| Compound | Space group | System | Method | Remark | Result |
|---|---|---|---|---|---|
| zinc blende gallium arsenide | F-43m, No. 216 | hydrogen–arsenic complex (H$_{i}$–As$_{Ga}$), charge 0, spin 1/2, about C3v symmetry, nucleus: As with 3 Ga at 2.45 to 2.46 Å and 1 As at 2.52 Å, with the most spin, mean of 3 alike | HSE06 | this charge is never the stable one | C$_{Q}$(⁷⁵As) 101 MHz; EFG asymmetry (V$_{xx}$ − V$_{yy}$)/V$_{zz}$ 0.04; Voronoi spin population of the atom 0.187 electrons; N$_{s}$↑ − N$_{s}$↓ in the atom's PAW sphere 0.007 electrons; p-orbital spin population in the atom's PAW sphere 0.096 electrons |
| HF-mediated cleavage, with H$_{3}$PO$_{4}$, of the Si–N bond in the SiO_xN_y cluster Si(OSiH$_{3}$)(NH$_{2}$)$_{2}$–NHSiH$_{3}$ in aqueous solution | - | microsolvated by 3 additional H2O, c(preassociated etchant) = 1 mol/L, associative path | ωB97M-V/SMD//B3LYP-D4 | this method missed its lab check; probably overstates the barrier, as another protonated group would leave first; another of the molecules may react from a side branch more easily; ωB97M-V's Si-N barriers are far below those from measured etch rates | overall free-energy barrier ΔG‡ (25 °C, largest climb from the reactants or any earlier minimum, even an off-pathway one) 81.1 kJ mol⁻¹; lg(k/s⁻¹) per bond from Eyring theory at 25 °C and c(preassociated etchant) = 1 mol/L -1.4 |
| GaN(10-10) fully covered with Ga–NH$_{2}$ and N–H groups (one adsorbate per top-layer Ga or N) | - | band of the rock of NH2 bonded to Ga (mixed with the wag of NH2 bonded to Ga and Hf; twist of NH2 bonded to Ga and Hf; the higher in wavenumber of 2 such; one mode per cell) at the reacting site after the step N-H* + HfCl4 → N-HfCl3* + HCl, cell area 1.0 nm² | PBEsol | not checked against measurements; the product may have lower forms | infrared intensity per cell for polarization perpendicular to the surface 0.0 km/mol |
| reactant-side complex (gas-phase insertion, MoOCl$_{4}$ + GeH$_{2}$ → MoO(GeH$_{2}$Cl)Cl$_{3}$) | - | calculated as a singlet | PW6B95-D3(BJ)//ωB97X-D3(BJ) | not checked against measurements | H − H(separated reactants) at 298 K -92.9 kJ mol⁻¹ |
| H_i near the a-HfO$_{2}$/1L-WS$_{2}$ interface | - | 0.4 Å into monolayer WS$_{2}$ from interface 2, bonded to 1 O in charge state +1 and to 1 Hf in charge state -1 | r2SCAN+rVV10 | one site in one model; a metastable level in HSE06; the same calculation in HSE06 missed its lab check | trap energy above the valence band of 1L WS$_{2}$, 0/-1 transition 1.06 eV |
| alpha-quartz silica | - | oxygen–hafnium complex (O$_{i}$–Hf$_{Si}$), charge +2, spin 1, about C1 symmetry, nucleus: Si with 4 O at 1.56 to 1.90 Å, 2.73 Å from the atom with the most spin | PBEsol on HSE06 geometries | the isotropic part lacks core polarization | A$_{iso}$(²⁹Si) -17.3 MHz; anisotropic HF interaction constant b for ²⁹Si (defined by A∥ = a + 2b) -2.90 MHz |
| Al(CH$_{3}$CH(CH$_{2}$)CH$_{3}$)Br$_{2}$_ads → AlBr$_{2}$_ads + CH$_{3}$CH(CH$_{2}$)CH$_{3}$_ads on Al-terminated D023-ZrAl$_{3}$(110) | - | - | rev-vdW-DF2 | this method puts whole depositions too far uphill | ΔE$_{r}$ (each adsorbed species calculated separately) 0.24 eV |
| bond-breaking step CH$_{3}$CH$_{2}$OH* → CH$_{3}$CHOH* + hydrogen adatom on molybdenum (110) with a preadsorbed CH$_{2}$CHCH$_{2}$ density of 2.7 nm⁻² | - | surface cell area 1.12 nm² | r2SCAN+rVV10//rev-vdW-DF2 | the same calculation in rev-vdW-DF2 missed its lab check on clean surfaces' barriers | barrier height from the adsorbed reactant to the transition state 0.68 eV; reverse activation barrier from the separately adsorbed products 1.08 eV; transition-state destabilisation relative to the clean surface, both energies referenced to the gas (positive = less stable) 0.28 eV |
| tetragonal rutile tin dioxide | - | antimony–aluminum complex (Sb$_{Sn}$–Al$_{Sn}$), charge +1, spin 1/2, about C1 symmetry, nucleus: Sn with 6 O at 2.03 to 2.22 Å, 2.22 Å from the atom with the most spin, the lower in isotropic coupling's size of 2 such | HSE06 | the isotropic part lacks core polarization | smallest-magnitude principal value of the ¹¹⁹Sn hyperfine tensor 99.5 MHz; principal ¹¹⁹Sn hyperfine coupling constant of intermediate magnitude 104 MHz; principal ¹¹⁹Sn hyperfine coupling constant of largest magnitude 121 MHz |
| bond scission in adsorbed SiClN(CH$_{3}$)$_{2}$ yielding SiN(CH$_{3}$)$_{2}$* + Cl* on the Ni/Si termination of NiSi(010) (Miller indices for b < a < c) | - | - | RPBE//rev-vdW-DF2 | - | barrier height from the adsorbed reactant to the transition state 0.79 eV |
| reaction Ni(iPr-dad)2* → Ni(CH3CH(CH3)NCHCHNC(CH3)CH3)(iPr-dad)* + H* on Al/Ni-terminated NiAl(110) precovered with 0.6 iPr-dad per nm² | - | 1.64 nm² cell, iPr-dad: 1,4-diisopropyl-1,4-diazabutadiene | harmonic transition-state theory on rev-vdW-DF2 | this method missed its lab check on clean surfaces' barriers; any barrier to entering the layer is left out; may be too fast, as any rise to the separated fragments isn't counted | log10 of the probability of reaction per impinging gas molecule at 300 °C, provided the layer does not block it -2.2 |
| Zn4 cluster on Ti(0001) | - | non-reacted adsorption configuration | RPBE | the same calculation in r2SCAN+rVV10 missed its lab check; a larger cell may hold a lower, longer shape; the slab's magnetism may be an artefact | heaped or upright form energy, taken relative to the flat-lying form 0.87 eV |
| Ir_1 on Pt(111) | - | - | PBEsol | the same calculation in r2SCAN+rVV10 missed its lab check on metal adatoms | E$_{ads}$ (vs. isolated atom, negative = bound) -5.581 eV |
| amorphous In-Ga-Zn oxide (In:Ga:Zn = 3:2:1) | - | In atom (bonded to 5 O; to 6 O without the defect; 2.97 Å from the defect) at an O vacancy with two H 2.1 and 4.1 Å away (charge +2; as one H on metal and a hydroxyl; the missing O was bonded to 1 In and 2 Ga; the metals nearest to the vacant site are Ga at 2.4 Å, In at 2.5 Å, Ga at 2.6 Å, In at 3.2 Å and In at 3.3 Å) | r2SCAN | such values missed their lab check, which had only other elements; a learned potential made the glass | C_Q (e²qQ/h) of ¹¹⁵In 181 MHz; electric-field-gradient (EFG) asymmetry η 0.45 |
| NaCl | Fm-3m | in shear on (001) along [110], other stresses relaxed | r2SCAN | - | separation of the sodium–chlorine neighbours most extended by the load when sheared to 17.5% strain 2.852 Å; separation of the sodium–chlorine neighbours most extended by the load when sheared to 21% strain 2.876 Å; separation of the sodium–chlorine neighbours most extended by the load when sheared to 24.5% strain 2.906 Å; separation of the sodium–chlorine neighbours most extended by the load when sheared to 28% strain 2.939 Å; separation of the sodium–chlorine neighbours most extended by the load when sheared to 31.5% strain 2.975 Å; separation of the sodium–chlorine neighbours most extended by the load when sheared to 35% strain 3.016 Å |
| zinc-blende AlAs | F-43m | vacancy of Al next to a vacancy of As, charge 0, atom: Al with 3 As at 2.39 to 2.41 Å, 3.0 Å from the defect | PBEsol ΔSCF on r2SCAN geometries | such values missed their lab check, which had only other elements; one k-point can split like atoms by about 0.3 eV; less sure, as charge may have moved towards the hole | Al 2p XPS chemical shift relative to the defect-free host 0.61 eV |